Relaxed structures from a DFT study of N on O's site next to N on O's site in MgO (Fm-3m)

They can include metastable forms, forms that only their symmetry keeps from distorting, and reference structures, such as a clean host or a free molecule. Many lattices were held, and may come from another functional. Learned potentials proposed many of the starting structures, and made any amorphous part.

A supercell with the defect (39 Mg, 2 N and 37 O atoms, charge +4), relaxed in r2SCAN:
78
Lattice="-6.3057 4.2038 -6.3057 4.2038 6.3057 -6.3057 6.3057 -4.2038 -6.3057" pbc="T T T"
Mg 2.01 4.264 -14.713
O 4.245 4.296 -14.713
Mg 6.321 4.413 -14.713
O 2.09 6.255 -14.713
O 4.243 2.089 -12.715
O 8.35 2.089 -12.656
Mg 0.005 4.184 -12.657
O 6.303 4.162 -12.659
Mg -0.005 0.003 -12.592
O -0.025 2.101 -12.603
Mg 2.062 2.105 -12.594
O 2.101 4.192 -12.616
Mg 4.217 4.246 -12.589
O -0.003 6.293 -12.643
Mg 2.106 6.279 -12.611
Mg 0 8.414 -12.631
Mg 6.304 2.106 -12.434
Mg -2.111 4.19 -10.72
Mg -0.002 6.309 -10.686
O -0.004 0.006 -10.528
Mg 2.087 0.026 -10.501
O 4.201 0.004 -10.463
Mg 6.311 -0.02 -10.463
O 8.407 -0.011 -10.504
O -2.107 2.131 -10.481
Mg -0.011 2.072 -10.527
O 2.105 2.116 -10.51
Mg 4.199 2.125 -10.464
O 6.302 2.089 -10.477
Mg 8.412 2.075 -10.508
Mg 2.147 4.203 -10.539
O 4.223 4.209 -10.523
Mg 6.305 4.21 -10.489
O 2.044 6.292 -10.464
O -0.002 8.367 -10.462
Mg -2.089 8.45 -10.532
O -0.016 4.24 -10.406
O -2.063 6.293 -10.405
O 4.149 -2.158 -8.407
Mg 6.28 -2.084 -8.407
Mg -0.004 0.013 -8.407
O 2.107 0.048 -8.407
Mg 4.22 0.014 -8.407
O 6.283 -0.016 -8.407
Mg -2.148 1.88 -8.407
O -0.03 2.048 -8.407
Mg 2.188 2.04 -8.407
O 4.213 2.107 -8.407
Mg 6.273 2.087 -8.407
Mg 0.353 3.912 -8.407
N -2.23 4.045 -8.407
Mg -4.398 4.182 -8.407
O 2.195 4.228 -8.407
Mg 4.235 4.177 -8.407
O 6.305 4.203 -8.407
N -1.45 4.862 -8.406
O -4.264 6.294 -8.407
Mg 2.281 6.305 -8.407
Mg -2.394 6.664 -8.407
O 4.201 0.004 -6.351
O -0.016 4.239 -6.408
Mg 4.189 -2.125 -6.332
O -0.004 0.006 -6.287
Mg 2.087 0.026 -6.313
O -2.107 2.131 -6.334
Mg -0.011 2.072 -6.287
O 2.105 2.116 -6.304
Mg 4.199 2.125 -6.35
O -4.159 4.213 -6.334
Mg 2.147 4.203 -6.275
O 4.223 4.209 -6.291
Mg -2.111 4.19 -6.093
Mg -0.005 0.003 -4.222
O 2.146 0.009 -4.175
Mg -2.117 2.079 -4.176
O -0.025 2.101 -4.211
Mg 2.062 2.105 -4.221
O -0.004 0.005 -2.102

A supercell with the defect (39 Mg, 2 N and 37 O atoms, charge +4), relaxed in HSE06:
78
Lattice="-6.3057 4.2038 -6.3057 4.2038 6.3057 -6.3057 6.3057 -4.2038 -6.3057" pbc="T T T"
Mg 2.006 4.265 -14.713
O 4.247 4.301 -14.713
Mg 6.323 4.416 -14.713
O 2.088 6.251 -14.713
O 4.245 2.086 -12.724
O 8.348 2.087 -12.657
Mg 0.008 4.183 -12.657
O 6.303 4.162 -12.66
Mg -0.005 0.003 -12.59
O -0.026 2.101 -12.603
Mg 2.064 2.103 -12.593
O 2.102 4.191 -12.617
Mg 4.218 4.246 -12.587
O -0.004 6.293 -12.644
Mg 2.107 6.279 -12.609
Mg 0.002 8.417 -12.63
Mg 6.302 2.105 -12.431
Mg -2.11 4.191 -10.736
Mg -0.003 6.309 -10.689
O -0.005 0.006 -10.528
Mg 2.084 0.026 -10.502
O 4.201 0.005 -10.458
Mg 6.313 -0.021 -10.463
O 8.408 -0.013 -10.503
O -2.108 2.133 -10.479
Mg -0.014 2.073 -10.528
O 2.105 2.117 -10.509
Mg 4.199 2.128 -10.464
O 6.302 2.089 -10.476
Mg 8.412 2.075 -10.511
Mg 2.147 4.203 -10.541
O 4.225 4.21 -10.523
Mg 6.308 4.213 -10.49
O 2.042 6.291 -10.463
Mg -2.088 8.449 -10.533
O -0.002 8.365 -10.46
O -0.02 4.242 -10.398
O -2.06 6.29 -10.396
O 4.147 -2.161 -8.407
Mg 6.278 -2.083 -8.407
Mg -0.003 0.014 -8.407
O 2.108 0.049 -8.407
Mg 4.221 0.013 -8.407
O 6.283 -0.017 -8.407
Mg -2.148 1.868 -8.407
O -0.035 2.047 -8.407
Mg 2.193 2.037 -8.407
O 4.215 2.108 -8.407
Mg 6.271 2.085 -8.407
Mg 0.366 3.902 -8.407
N -2.222 4.052 -8.407
Mg -4.41 4.183 -8.407
O 2.2 4.228 -8.407
Mg 4.236 4.177 -8.407
O 6.309 4.208 -8.407
N -1.456 4.856 -8.406
O -4.266 6.292 -8.407
Mg 2.282 6.304 -8.407
Mg -2.402 6.676 -8.407
O 4.201 0.005 -6.357
O -0.02 4.242 -6.417
Mg 4.188 -2.128 -6.333
O -0.005 0.006 -6.287
Mg 2.084 0.026 -6.313
O -2.107 2.133 -6.335
Mg -0.014 2.073 -6.287
O 2.105 2.117 -6.305
Mg 4.199 2.128 -6.35
O -4.156 4.214 -6.336
Mg 2.147 4.203 -6.273
O 4.225 4.21 -6.291
Mg -2.11 4.191 -6.078
Mg -0.005 0.003 -4.224
O 2.15 0.01 -4.173
Mg -2.118 2.075 -4.176
O -0.026 2.101 -4.212
Mg 2.064 2.103 -4.222
O -0.008 0.006 -2.102

A supercell with the defect (39 Mg, 2 N and 37 O atoms, charge +4), relaxed in PBEsol:
78
Lattice="-6.3057 4.2038 -6.3057 4.2038 6.3057 -6.3057 6.3057 -4.2038 -6.3057" pbc="T T T"
Mg 2.01 4.261 -14.713
O 4.244 4.299 -14.713
Mg 6.32 4.406 -14.713
O 2.09 6.255 -14.713
O 4.242 2.088 -12.716
O 8.35 2.089 -12.655
Mg 0.005 4.185 -12.654
O 6.303 4.162 -12.658
Mg -0.005 0.003 -12.594
O -0.025 2.102 -12.602
Mg 2.062 2.105 -12.594
O 2.102 4.192 -12.616
Mg 4.215 4.247 -12.589
O -0.003 6.293 -12.642
Mg 2.105 6.28 -12.611
Mg 0 8.412 -12.63
Mg 6.303 2.105 -12.442
Mg -2.11 4.191 -10.713
Mg -0.003 6.309 -10.678
O -0.004 0.006 -10.528
Mg 2.087 0.024 -10.501
O 4.201 0.004 -10.464
Mg 6.31 -0.018 -10.465
O 8.407 -0.012 -10.504
O -2.107 2.131 -10.48
Mg -0.01 2.073 -10.526
O 2.105 2.116 -10.511
Mg 4.2 2.124 -10.466
O 6.303 2.089 -10.478
Mg 8.411 2.076 -10.509
Mg 2.148 4.202 -10.539
O 4.224 4.209 -10.523
Mg 6.305 4.209 -10.49
O 2.044 6.293 -10.464
O -0.003 8.366 -10.462
Mg -2.091 8.451 -10.531
O -0.017 4.241 -10.405
O -2.063 6.292 -10.403
O 4.148 -2.158 -8.407
Mg 6.279 -2.084 -8.407
Mg -0.004 0.014 -8.407
O 2.107 0.047 -8.407
Mg 4.219 0.013 -8.407
O 6.282 -0.016 -8.407
Mg -2.147 1.886 -8.407
O -0.03 2.048 -8.407
Mg 2.187 2.042 -8.407
O 4.213 2.106 -8.407
Mg 6.274 2.087 -8.407
Mg 0.351 3.917 -8.407
N -2.234 4.039 -8.407
Mg -4.392 4.181 -8.407
O 2.198 4.228 -8.407
Mg 4.238 4.177 -8.407
O 6.306 4.202 -8.407
N -1.445 4.867 -8.406
O -4.267 6.293 -8.407
Mg 2.273 6.305 -8.407
Mg -2.39 6.661 -8.407
O 4.201 0.004 -6.35
O -0.017 4.241 -6.41
Mg 4.19 -2.122 -6.33
O -0.004 0.006 -6.286
Mg 2.088 0.024 -6.313
O -2.106 2.131 -6.334
Mg -0.01 2.073 -6.288
O 2.105 2.116 -6.303
Mg 4.2 2.124 -6.348
O -4.159 4.212 -6.334
Mg 2.148 4.202 -6.275
O 4.224 4.209 -6.291
Mg -2.11 4.191 -6.101
Mg -0.006 0.003 -4.22
O 2.147 0.009 -4.175
Mg -2.116 2.081 -4.178
O -0.026 2.102 -4.212
Mg 2.062 2.105 -4.22
O -0.004 0.005 -2.101

A supercell with the defect (39 Mg, 2 N and 37 O atoms, charge +4), relaxed in RPBE:
78
Lattice="-6.3057 4.2038 -6.3057 4.2038 6.3057 -6.3057 6.3057 -4.2038 -6.3057" pbc="T T T"
Mg 4.197 6.308 -18.902
Mg 2.011 4.259 -14.713
O 4.244 4.297 -14.713
Mg 6.319 4.398 -14.713
O 2.091 6.256 -14.713
O 4.241 2.09 -12.713
O 8.347 2.088 -12.658
Mg 0.005 4.186 -12.651
O 6.301 4.159 -12.66
O -0.026 2.101 -12.602
Mg 2.062 2.104 -12.594
O 2.102 4.191 -12.616
Mg 4.213 4.246 -12.589
O -0.003 6.293 -12.639
Mg 2.104 6.281 -12.61
Mg 0 8.411 -12.628
Mg 6.302 2.105 -12.449
Mg -2.11 4.191 -10.71
Mg -0.003 6.309 -10.671
O -0.005 0.006 -10.529
Mg 2.087 0.021 -10.501
O 4.2 0.004 -10.465
Mg 6.31 -0.018 -10.469
O 8.408 -0.013 -10.504
O -2.106 2.131 -10.483
Mg -0.009 2.073 -10.527
O 2.104 2.116 -10.511
Mg 4.2 2.123 -10.469
O 6.303 2.089 -10.481
Mg 8.41 2.078 -10.51
Mg 2.147 4.202 -10.539
O 4.224 4.209 -10.523
Mg 6.305 4.207 -10.493
O 2.041 6.292 -10.462
Mg 4.197 6.309 -10.524
Mg -2.092 8.45 -10.532
O -0.004 8.363 -10.46
O -0.014 4.24 -10.409
O -2.064 6.294 -10.407
O 4.145 -2.16 -8.407
Mg 6.276 -2.085 -8.407
Mg -0.004 0.014 -8.407
O 2.105 0.045 -8.407
Mg 4.217 0.012 -8.407
O 6.281 -0.017 -8.407
Mg -2.145 1.891 -8.407
O -0.03 2.048 -8.407
Mg 2.186 2.043 -8.407
O 4.214 2.107 -8.407
Mg 6.275 2.087 -8.407
Mg 0.353 3.917 -8.407
N -2.221 4.054 -8.407
Mg -4.389 4.182 -8.407
O 2.198 4.23 -8.407
Mg 4.24 4.178 -8.407
O 6.309 4.204 -8.407
N -1.428 4.883 -8.406
O -4.268 6.291 -8.407
Mg 2.266 6.305 -8.407
Mg -2.391 6.661 -8.407
O -0.014 4.24 -6.406
Mg 4.189 -2.122 -6.329
O -0.005 0.006 -6.285
Mg 2.087 0.021 -6.313
O 4.2 0.003 -6.349
O -2.106 2.131 -6.332
Mg -0.009 2.073 -6.287
O 2.104 2.116 -6.304
Mg 4.2 2.123 -6.345
O -4.159 4.212 -6.332
Mg 2.147 4.202 -6.275
O 4.224 4.209 -6.291
Mg -2.11 4.191 -6.104
O 2.146 0.008 -4.176
Mg -2.116 2.082 -4.179
O -0.027 2.101 -4.212
Mg 2.062 2.104 -4.221
O -0.005 0.005 -2.101
